Relaxed structures from a DFT study of the reaction O-H* + Zr(NEt2)4 → O-Zr(NEt2)3* + HNEt2 (first ligand exchange) on hydroxylated monoclinic ZrO2(-111), with 4.5 bridging OH per nm²

They can include metastable forms, forms that only their symmetry keeps from distorting, and reference structures, such as a clean host or a free molecule. Many lattices were held, and may come from another functional. Learned potentials proposed many of the starting structures, and made any amorphous part.

A slab (12 C, 41 H, 3 N, 78 O and 37 Zr atoms), relaxed in r2SCAN+rVV10 with the first 45 atoms held:
171
Lattice="11.9703 0 0 -4.9808 11.1149 0 0 0 30" pbc="T T F"
H 0.136 2.003 6.001
H 6.455 5.707 6.001
H 0.808 9.414 6
H 7.439 2.71 6.131
H 1.79 6.416 6.131
H -3.862 10.115 6.135
O -0.314 2.757 6.399
O 6.005 6.461 6.4
O 0.357 10.167 6.4
O 7.946 3.331 6.665
O 2.297 7.037 6.664
O -3.355 10.739 6.665
O 10.665 0.424 7.316
O 5.014 4.129 7.315
O -0.636 7.834 7.316
O 4.15 0.677 7.63
O 8.146 0.699 7.563
Zr 9.684 2.355 7.648
O -1.501 4.382 7.631
O 2.496 4.404 7.561
Zr 4.033 6.059 7.648
O -3.154 8.109 7.562
O 4.819 8.087 7.63
Zr -1.617 9.764 7.648
Zr 3.741 2.632 8.046
Zr -1.91 6.337 8.046
Zr 4.411 10.042 8.046
Zr 6.226 0.108 8.101
Zr 0.575 3.813 8.1
Zr 6.894 7.518 8.101
O 1.75 2.014 8.175
O 8.07 5.719 8.178
O 2.42 9.424 8.178
Zr 0.501 0.4 8.405
Zr 6.821 4.106 8.405
Zr 1.17 7.811 8.405
O 5.89 2.14 8.743
O 0.24 5.845 8.743
O 6.559 9.55 8.743
O -0.659 2.231 9.026
O 5.661 5.936 9.027
O 0.01 9.641 9.027
O 8.57 3.07 9.241
O 2.919 6.775 9.241
O -2.731 10.48 9.24
O 3.783 2.986 9.995
O -1.847 6.719 10.002
O 4.462 10.419 9.977
O 6.668 0.198 10.308
O 1.034 3.891 10.344
O 7.359 7.593 10.316
O 0.251 0.315 10.543
O 6.565 4.022 10.544
O 0.913 7.724 10.549
Zr 5.554 2.03 10.839
Zr 6.237 9.435 10.84
Zr -0.107 5.753 10.892
O -1.4 4.171 11.035
O 4.921 7.879 11.041
O 4.246 0.459 11.085
Zr -0.281 2.331 11.169
Zr 6.046 6.043 11.16
Zr 2.971 7.255 11.248
Zr 0.397 9.746 11.174
Zr 8.619 3.561 11.254
Zr -2.682 10.936 11.29
O 9.731 1.744 11.386
O 4.073 5.426 11.386
O -1.548 9.137 11.435
Zr 8.427 0.174 11.561
Zr 2.769 3.858 11.599
Zr -2.841 7.556 11.615
O 1.784 1.826 11.932
O 8.117 5.588 11.892
O 2.453 9.291 11.861
O 7.291 1.997 12.101
O 1.654 5.703 12.135
O -3.999 9.387 12.087
O 4.557 2.918 12.435
O 5.226 10.39 12.393
O -1.079 6.609 12.51
O -0.242 2.77 13.204
O 6.067 6.418 13.173
O 0.436 10.181 13.226
O 8.96 3.634 13.382
O 3.321 7.371 13.385
O -2.374 10.981 13.556
O 8.089 0.043 13.662
O 2.414 3.734 13.696
O -3.141 7.475 13.734
Zr 7.815 5.478 14.016
Zr 2.2 9.177 14
Zr 1.489 1.741 14.059
Zr 7.793 2.087 14.305
Zr 2.105 5.785 14.315
O 0.927 7.592 14.346
Zr 5.22 10.653 14.35
Zr 4.593 3.268 14.369
O 6.594 3.881 14.368
O 6.323 8.826 14.423
Zr -3.665 9.41 14.376
O 0.256 0.136 14.522
Zr -1.055 6.967 14.569
O 5.846 1.488 14.813
O 9.824 1.518 14.764
Zr -1.366 3.525 14.788
O 4.164 5.201 14.767
Zr 4.952 7.249 14.758
Zr -0.57 11.029 14.839
O 0.185 5.191 14.866
O -2.343 5.409 15.049
O 3.328 1.747 15.071
O -1.479 9.05 15.151
O 3.956 9.2 15.159
O 6.741 6.426 15.727
O 1.207 10.029 15.735
O 0.382 2.609 15.781
O 8.671 3.095 16.042
O 3.095 6.849 16.02
H 7.24 7.184 16.093
H 0.874 3.301 16.237
H 1.771 10.622 16.242
H 8.215 3.846 16.442
H 2.701 7.648 16.391
O -3.793 8.925 16.374
H 0.644 8.234 16.846
H 1.809 0.548 17.104
H 1.012 6.54 17.099
H 6.032 1.523 17.156
H 2.996 1.81 17.238
H -1.036 4.917 17.175
H 8.483 5.768 17.241
N -1.038 7.025 17.15
Zr -2.121 8.927 17.31
N -1.199 10.953 17.32
C 0.369 7.358 17.448
C 2.72 0.835 17.65
C -1.391 5.756 17.803
H 0.662 10.292 18.013
C 9.107 5.584 18.117
C 5.66 1.321 18.164
C -0.047 11.095 18.234
H 5.002 2.149 18.443
H 7.175 7.925 18.439
H 8.919 4.563 18.465
H 6.773 10.366 18.486
H -0.835 5.658 18.744
H 6.508 1.328 18.855
H 8.8 6.274 18.903
C 0.725 7.641 18.91
H 1.755 8.009 18.964
C 2.365 1.022 19.12
H 1.502 1.693 19.178
N -3.028 8.776 19.195
C 7.503 8.506 19.306
H -0.368 10.938 19.275
H 0.083 8.407 19.359
C 6.647 9.766 19.392
H 0.665 6.753 19.542
H 5.587 9.505 19.487
H 2.09 0.084 19.598
H 3.176 1.485 19.687
H 7.307 7.872 20.185
H 6.917 10.384 20.253
H -1.451 9.45 20.4
C -2.409 8.923 20.506
H -1.495 6.963 20.66
H -3.023 9.577 21.15
C -2.161 7.606 21.24
H -3.092 7.059 21.406
H -1.702 7.788 22.217

A slab (12 C, 41 H, 3 N, 78 O and 37 Zr atoms), relaxed in r2SCAN+rVV10 with the first 45 atoms held:
171
Lattice="11.9703 0 0 -4.9808 11.1149 0 0 0 30" pbc="T T F"
H 0.136 2.003 6.001
H 6.455 5.707 6.001
H 0.808 9.414 6
H 7.439 2.71 6.131
H 1.79 6.416 6.131
H -3.862 10.115 6.135
O -0.314 2.757 6.399
O 6.005 6.461 6.4
O 0.357 10.167 6.4
O 7.946 3.331 6.665
O 2.297 7.037 6.664
O -3.355 10.739 6.665
O 10.665 0.424 7.316
O 5.014 4.129 7.315
O -0.636 7.834 7.316
O 4.15 0.677 7.63
O 8.146 0.699 7.563
Zr 9.684 2.355 7.648
O -1.501 4.382 7.631
O 2.496 4.404 7.561
Zr 4.033 6.059 7.648
O -3.154 8.109 7.562
O 4.819 8.087 7.63
Zr -1.617 9.764 7.648
Zr 3.741 2.632 8.046
Zr -1.91 6.337 8.046
Zr 4.411 10.042 8.046
Zr 6.226 0.108 8.101
Zr 0.575 3.813 8.1
Zr 6.894 7.518 8.101
O 1.75 2.014 8.175
O 8.07 5.719 8.178
O 2.42 9.424 8.178
Zr 0.501 0.4 8.405
Zr 6.821 4.106 8.405
Zr 1.17 7.811 8.405
O 5.89 2.14 8.743
O 0.24 5.845 8.743
O 6.559 9.55 8.743
O -0.659 2.231 9.026
O 5.661 5.936 9.027
O 0.01 9.641 9.027
O 8.57 3.07 9.241
O 2.919 6.775 9.241
O -2.731 10.48 9.24
O 3.786 2.989 9.993
O -1.846 6.719 10.002
O 4.462 10.419 9.977
O 6.669 0.198 10.308
O 1.032 3.894 10.34
O 7.36 7.59 10.314
O 0.248 0.313 10.543
O 6.566 4.022 10.545
O 0.912 7.723 10.548
Zr 5.554 2.029 10.839
Zr 6.236 9.435 10.839
Zr -0.106 5.751 10.89
O -1.403 4.172 11.031
O 4.923 7.877 11.041
O 4.246 0.458 11.077
Zr -0.284 2.333 11.164
Zr 6.048 6.043 11.164
Zr 2.973 7.254 11.248
Zr 0.399 9.745 11.172
Zr 8.617 3.56 11.256
Zr -2.682 10.935 11.288
O 9.728 1.743 11.386
O 4.078 5.425 11.389
O -1.546 9.134 11.435
Zr 8.425 0.171 11.563
Zr 2.769 3.86 11.594
Zr -2.842 7.554 11.613
O 1.781 1.832 11.915
O 8.117 5.587 11.897
O 2.459 9.287 11.857
O 7.289 1.996 12.105
O 1.656 5.705 12.13
O -4.001 9.38 12.081
O 4.553 2.911 12.436
O 5.223 10.387 12.395
O -1.079 6.607 12.515
O -0.253 2.771 13.198
O 6.073 6.426 13.18
O 0.454 10.194 13.215
O 8.967 3.637 13.391
O 3.325 7.368 13.388
O -2.378 10.98 13.533
O 8.091 0.044 13.666
O 2.413 3.738 13.688
O -3.138 7.474 13.736
Zr 1.486 1.738 14.035
Zr 7.819 5.479 14.024
Zr 2.204 9.171 14
Zr 7.784 2.087 14.311
O 6.587 3.882 14.337
Zr 2.106 5.782 14.313
O 0.926 7.582 14.342
Zr 4.584 3.269 14.369
O 6.32 8.825 14.434
Zr -3.665 9.414 14.362
Zr 5.216 10.654 14.352
O 0.248 0.138 14.49
Zr -1.051 6.964 14.564
O 5.846 1.499 14.848
O 9.816 1.521 14.791
Zr -1.37 3.519 14.787
O 4.167 5.2 14.763
Zr 4.955 7.247 14.764
Zr -0.561 11.042 14.824
O 0.182 5.183 14.852
O 3.311 1.742 15.044
O -2.342 5.415 15.079
O -1.472 9.066 15.125
O 3.954 9.198 15.163
O 6.749 6.408 15.745
O 1.19 9.975 15.725
O 0.401 2.59 15.761
O 8.623 3.109 16.048
O 3.092 6.836 16.024
H 7.25 7.151 16.134
H 0.906 3.279 16.208
H 1.753 10.523 16.281
H 8.152 3.867 16.414
H 2.694 7.628 16.403
O -3.774 8.981 16.363
H 2.109 1.049 17.047
H -0.715 4.5 17.02
H 0.875 7.883 16.999
H 4.38 2.557 17.187
H 0.836 6.148 17.196
N -1.035 7.123 17.227
N -1.103 11.05 17.205
H 6.393 0.992 17.324
Zr -2.083 9.031 17.267
H 9.169 6.033 17.455
C 0.395 7.081 17.572
C 2.966 0.981 17.72
H 2.817 3.152 17.776
C 3.579 2.376 17.908
C -1.824 6.097 17.947
H 0.351 9.745 17.945
C -1.193 4.71 17.98
H 10.03 3.94 18.181
C -0.059 10.735 18.195
C 6.122 0.576 18.299
H 7.11 9.59 18.36
H 6.987 0.051 18.717
H 2.568 0.646 18.689
H -0.404 4.625 18.732
H 4.003 2.508 18.906
H 5.908 1.423 18.952
H -2.019 6.411 18.983
C 0.781 7.217 19.045
H 1.85 7.011 19.154
N -3 9.137 19.155
H -0.515 10.651 19.196
C 7.551 9.437 19.349
H 0.601 8.223 19.436
H 0.24 6.514 19.684
H 0.727 0.443 19.808
H 7.034 8.565 19.782
H -1.27 8.579 20.163
C -4.711 10.655 20.223
H 6.18 10.823 20.279
C -2.287 8.91 20.405
H 8.857 6.936 20.801
H -2.163 9.851 20.971
H -4.345 10.531 21.246
C -2.912 7.869 21.335
H 8.114 8.218 21.761
H -2.234 7.653 22.165
